Computed values

1. hexagonal Al4Zr5 [P63/mcm]: r2SCAN meta-GGA volume 19.9 Å3/atom
2. monoclinic BiAsO3 [P21/c]: r2SCAN+D4 G 26 GPa, elastic modulus 63 GPa
3. cubic Ta3SiN4 [Pm-3m]: r2SCAN meta-GGA G 91 GPa, elastic modulus 247 GPa
4. rhombohedral IrCo3Ge3Sb6Te3 [R-3], temperature: 300, bands: hse06, carriers: electrons, doping: 19: AMSET without the carriers' screening of phonons (r2SCAN's bands fitted to HSE06's, with spin-orbit coupling) Seebeck coefficient calculated with AMSET at 300 K and an electron concentration of 10¹⁹ cm⁻³ -271 μV K⁻¹, (S²σ)_max (n-type, T = 300 K, AMSET) 27.5 μW/(cm K²), n-type PF_max at 300 K (AMSET, best axis) 34.7 μW/(cm K²), n-type power factor anisotropy at 300 K (AMSET, best-axis peak over worst-axis value at the same doping) 1.5, peak dimensionless figure of merit for electron carriers at 300 K with an assumed phonon thermal conductivity κph 0.52
5. rhombohedral Ta3BiS6 [R-3c], temperature: 300: Boltzmann equation in r2SCAN r2SCAN average phonon linewidth-to-frequency ratio at 300 K 0.6 %, Wigner coherence term as a fraction of the total lattice thermal conductivity at 300 K (r2SCAN, Boltzmann transport) 1.62 %
6. Ba3ScBiSb2 [C2/m]: r2SCAN meta-GGA magnetic moment 0.00 μB per atom
7. SrMgBeAl2N4 [P2/m]: HSE06, of the electrons alone, at long wavelengths double refraction 0.065, refractive index 2.165
8. orthorhombic mercury sulfide (HgS) [Pnma]: r2SCAN+D4 compression modulus 24 GPa; vs measured: HgS (phase not stated): bulk modulus = 68.6 GPa
9. PbHf3O8 [Pmmm]: HSE06 hybrid DFT volume 12.9 Å3/atom
10. tetragonal TiHgCu2Se4 (100) surface [P-42m]: r2SCAN meta-GGA γ_surf 0.40 J m-2
11. tetragonal TcSrO3 [I4/mcm]: r2SCAN meta-GGA ρ_calc 6.27 g/cm^3, decomposition energy (negative if stable) -60 meV/atom, crystal binding energy relative to isolated atoms 5.74 eV/atom
12. D03 W3Ta: r2SCAN meta-GGA current spin polarization P (majority minus minority) 0.00 %, smallest principal value of the plasma frequency tensor 7.03 eV, maximum directional plasma frequency ωp,max 7.03 eV, resistivity–MFP product 9.5 10⁻¹⁶ Ω m², (ρλ)_min (best transport axis) 9.5 10⁻¹⁶ Ω m², (ρλ)_max (worst axis) 9.5 10⁻¹⁶ Ω m²
13. K2CdZnP2 [Pmm2]: HSE06 hybrid DFT theoretical energy band gap 1.18 eV
14. rhombohedral In4AgLi3Se4S4 [R3m]: r2SCAN+rVV10 formation enthalpy -0.91 eV/atom
15. La3NiO [Pnma], spin-orbit: if heavy: phonons alone in r2SCAN, at 300 K phonon contribution to the electrical resistivity at 300 K 167.70 uOhm cm, electron mean free path at 300 K 2.2 nm
16. monoclinic Ta4Cu2O11 [C2/c]: r2SCAN meta-GGA compression modulus 195 GPa